DFT results

Q: What does PW6B95-D3(BJ)//ωB97X-D3(BJ) give for the gas-phase ligand exchange Ni(CH2CHCH2)Cp + SiH3N(CH3)2 → Ni(N(CH3)2)Cp + SiH3CH2CHCH2 (remark: not checked against measurements)?
A: The reaction enthalpy ΔH<sub>r</sub> (298 K) is 84.7 kJ/mol.

Task: estimate the PBE0-D3(BJ) result for the gas-phase reaction Rh(allyl)(C2H4)2 + H2 → RhH(C2H4)2 + propene (remark: not checked against measurements).
Answer: ΔrH(298 K) 63.8 kJ/mol and entropy of reaction, ΔS<sub>rxn</sub> (T = 298 K, P = 1 bar) 74 J/(mol K)

Task: estimate the r2SCAN-D4//ωB97X-D3(BJ) result for the gas-phase silylation TiF4 + SiH2Cl2 → Ti(SiHCl2)F3 + HF (remark: not checked against measurements).
Answer: reaction enthalpy ΔH<sub>r</sub> (298 K) 207.1 kJ/mol

Task: estimate the r2SCAN-D4//ωB97X-D3(BJ) result for the gas-phase protolysis Rh(acac)3 + HI → Rh(acac)2I + Hacac (Hacac: acetylacetone (enol), acac: acetylacetonate) (remark: the same calculation in ωB97M-V missed its lab check on transition metals' reaction enthalpies).
Answer: reaction enthalpy ΔH<sub>r</sub> (298 K) 41.7 kJ/mol

Task: estimate the r2SCAN+rVV10//PBE0-D3(BJ) result for the gas-phase reaction SiI2(CH3)2 → SiI2CH3 + CH3 (remark: not checked against measurements).
Answer: heat of reaction, ΔH, at 298 K 338.7 kJ/mol

Task: estimate the PBE0-D3(BJ) result for the gas-phase reaction CH3N(CH3)CH2CH2NCH2 → CH3N(CH2)CH3 + CH2NCH2 (remark: not checked against measurements).
Answer: heat of reaction, ΔH, at 298 K 263.7 kJ/mol and ΔS<sub>reaction</sub> (T = 298 K, P = 1 bar) 184 J/(mol K)

Q: What does CCSD(T)//ωB97X-D3(BJ) give for the exchange reaction GeCl<sub>4</sub>(g) + Al(CH<sub>3</sub>)<sub>3</sub>(g) → GeCl<sub>3</sub>CH<sub>3</sub>(g) + Al(CH<sub>3</sub>)<sub>2</sub>Cl(g) (remark: not checked against measurements)?
A: The reaction enthalpy ΔH<sub>r</sub> (298 K) is -127.1 kJ/mol.

Task: estimate the optB88-vdW//PBE0-D3(BJ) result for the gas-phase reaction Mo(CH2CHCH2)4 → Mo(CH2CHCH2)3 + CH2CHCH2 (remark: not checked against measurements).
Answer: heat of reaction, ΔH, at 298 K 202.6 kJ/mol

Q: What does PW6B95-D3(BJ)//ωB97X-D3(BJ) give for the gas-phase silylation SiH(CH3)3 + SiH4 → CH3Si(CH3)2SiH3 + H2 (remark: not checked against measurements)?
A: The reaction enthalpy ΔH<sub>r</sub> (298 K) is 13.9 kJ/mol.

Task: estimate the CCSD(T)//PBE0-D3(BJ) result for the gas-phase reaction SiCl3OH → SiCl3O + H (remark: not checked against measurements).
Answer: heat of reaction, ΔH, at 298 K 517.2 kJ/mol

Q: What does r2SCAN-D4//ωB97X-D3(BJ) give for the gas-phase reaction Hf(MeCp)2(CH3)2 + Si(O)(OSiH3)2 → Hf(OSi(CH3)(OSiH3)2)(MeCp)2(CH3) (second reactant: a molecular model of a silanone, which is an Si=O; surface modeled: silica) (remark: not checked against measurements)?
A: The reaction enthalpy ΔH<sub>r</sub> (298 K) is -396.8 kJ/mol.

Task: estimate the PBE0-D3(BJ)//ωB97X-D3(BJ) result for the gas-phase reaction Si(OCH3)3(CH2CH2CH3) + C6H5OH → Si(OCH3)2(OC6H5)(CH2CH2CH3) + CH3OH (second reactant: a molecular model of a phenolic hydroxyl; surface modeled: an oxidised carbon mask, or a resist) (remark: not checked against measurements).
Answer: reaction enthalpy ΔH<sub>r</sub> (298 K) -2.2 kJ/mol

Task: estimate the r2SCAN-D4//PBE0-D3(BJ) result for the gas-phase reaction Y(NEt2)3 + H2O → Y(NEt2)2(OH) + HNEt2 (remark: not checked against measurements).
Answer: ΔrH(298 K) -65.4 kJ/mol

Q: What does PBE0-D3(BJ) give for the gas-phase reaction CoCl2(tmeda) + SiH4 → CoHCl(tmeda) + SiH3Cl (tmeda: tetramethylethylenediamine) (remark: not checked against measurements)?
A: The ΔrH(298 K) is 95.1 kJ/mol and the entropy of reaction, ΔS<sub>rxn</sub> (T = 298 K, P = 1 bar) is 25 J/(mol K).

Task: estimate the optB88-vdW//PBE0-D3(BJ) result for the gas-phase reaction SiCl(CH3)3 → SiCl(CH3)2 + CH3 (remark: not checked against measurements).
Answer: heat of reaction, ΔH, at 298 K 366.1 kJ/mol

Q: What does ωB97M-V//PBE0-D3(BJ) give for the gas-phase reaction ScEt3 → ScHEt2 + C2H4 (remark: not checked against measurements)?
A: The ΔrH(298 K) is 115.1 kJ/mol, the Δ<sub>r</sub>G (298 K, 1 bar) is 71 kJ/mol, the Δ<sub>r</sub>G (500 K, 1 bar) is 40 kJ/mol and the Δ<sub>r</sub>G (700 K, 1 bar) is 9 kJ/mol.

Task: estimate the PBE0-D3(BJ)//ωB97X-D3(BJ) result for the gas-phase abstraction Ru(dmbd)(CO)3 + H → Ru(CH3C(CH2)C(CH2)CH2)(CO)3 + H2 (dmbd: 2,3-dimethylbutadiene) (remark: the same calculation in ωB97M-V missed its lab check on transition metals' reaction enthalpies).
Answer: reaction enthalpy ΔH<sub>r</sub> (298 K) -39.5 kJ/mol

Task: estimate the r2SCAN+rVV10//PBE0-D3(BJ) result for the gas-phase reaction IrF5 → IrF4 + F (remark: not checked against measurements).
Answer: heat of reaction, ΔH, at 298 K 202.3 kJ/mol

Task: estimate the PW6B95-D3(BJ)//ωB97X-D3(BJ) result for the exchange reaction In(CH<sub>3</sub>)<sub>3</sub>(g) + SiCl<sub>4</sub>(g) → In(CH<sub>3</sub>)<sub>2</sub>Cl(g) + SiCl<sub>3</sub>CH<sub>3</sub>(g) (remark: not checked against measurements).
Answer: reaction enthalpy ΔH<sub>r</sub> (298 K) -95.8 kJ/mol

Task: estimate the r2SCAN-D4//PBE0-D3(BJ) result for the gas-phase reaction Co(Me-amd)2 → Co(Me-amd) + Me-amd (Me-amd: N,N'-dimethylacetamidinate) (remark: not checked against measurements; a ground state's spin is unsure).
Answer: heat of reaction, ΔH, at 298 K 382.7 kJ/mol

Q: What does ωB97M-V//ωB97X-D3(BJ) give for the gas-phase reaction H2O + cyclo[CH2SiH2CH2SiH2] → CH3SiH2CH2SiH2OH (second reactant: a molecular model of a carbosilane ring of two Si; surface modeled: a low-k organosilicate) (remark: not checked against measurements)?
A: The reaction enthalpy ΔH<sub>r</sub> (298 K) is -173.0 kJ/mol, the Gibbs free energy of the products relative to the reactants at 100 °C and 1 bar is -129.6 kJ/mol, the Gibbs free energy of the products relative to the reactants at 200 °C and 1 bar is -117.5 kJ/mol, the Gibbs free energy of the products relative to the reactants at 300 °C and 1 bar is -105.3 kJ/mol and the Gibbs free energy of the products relative to the reactants at 400 °C and 1 bar is -93.3 kJ/mol.

Q: What does PBE0-D3(BJ) give for the gas-phase reaction NbO(OtBu)3 → NbO(OH)(OtBu)2 + Me2C=CH2 (remark: not checked against measurements)?
A: The ΔrH(298 K) is 80.6 kJ/mol and the entropy of reaction, ΔS<sub>rxn</sub> (T = 298 K, P = 1 bar) is 196 J/(mol K).

Task: estimate the ωB97M(2)//PBE0-D3(BJ) result for the gas-phase reaction Ge2H6 + H2O → GeH3(OH) + GeH4 (remark: not checked against measurements).
Answer: ΔrH(298 K) 10.4 kJ/mol

Q: What does r2SCAN-D4//ωB97X-D3(BJ) give for the gas-phase ligand exchange Ir(EtCp)(cod) + Al(CH3)3 → Ir(CH3)(cod) + Al(EtCp)(CH3)2 (cod: 1,5-cyclooctadiene) (remark: not checked against measurements)?
A: The reaction enthalpy ΔH<sub>r</sub> (298 K) is 162.3 kJ/mol.

Q: What does RPBE//PBE0-D3(BJ) give for the gas-phase reaction CHCCHCCF2 → CHCCCCF2 + H?
A: The heat of reaction, ΔH, at 298 K is 299.3 kJ/mol.

Q: What does PBE0-D3(BJ) give for the gas-phase reaction ZnCl(NHEt) → ZnHCl + HN=CHMe (remark: not checked against measurements)?
A: The ΔrH(298 K) is 98.1 kJ/mol and the entropy of reaction, ΔS<sub>rxn</sub> (T = 298 K, P = 1 bar) is 140 J/(mol K).

Task: estimate the CCSD(T)//PBE0-D3(BJ) result for the gas-phase reaction Zn(OtBu)2 + H2S → Zn(OtBu)(SH) + tBuOH (remark: not checked against measurements).
Answer: ΔrH(298 K) -45.4 kJ/mol

Q: What does CCSD(T)//ωB97X-D3(BJ) give for the exchange reaction Si(CH<sub>3</sub>)<sub>4</sub>(g) + Si<sub>2</sub>H<sub>6</sub>(g) → SiH(CH<sub>3</sub>)<sub>3</sub>(g) + CH<sub>3</sub>SiH<sub>2</sub>SiH<sub>3</sub>(g) (remark: not checked against measurements)?
A: The reaction enthalpy ΔH<sub>r</sub> (298 K) is 7.6 kJ/mol.

Task: estimate the CCSD(T)//PBE0-D3(BJ) result for the gas-phase reaction SiH2Cl2 → SiHCl + HCl.
Answer: ΔrH(298 K) 276.2 kJ/mol

Q: What does RPBE//PBE0-D3(BJ) give for the gas-phase reaction RuCp2 → Ru(cyclo[CCHCHCHCH])Cp + H (remark: not checked against measurements)?
A: The heat of reaction, ΔH, at 298 K is 440.8 kJ/mol.

Q: What does ωB97M-V//PBE0-D3(BJ) give for the gas-phase reaction AlH3(N(CH3)3) → AlH2(N(CH3)3) + H (remark: not checked against measurements)?
A: The heat of reaction, ΔH, at 298 K is 381.0 kJ/mol.

Task: estimate the PBE0-D3(BJ) result for the gas-phase reaction SiMe3(NHtBu) → SiMe3(NH2) + Me2C=CH2 (remark: not checked against measurements).
Answer: ΔrH(298 K) 65.8 kJ/mol and entropy of reaction, ΔS<sub>rxn</sub> (T = 298 K, P = 1 bar) 188 J/(mol K)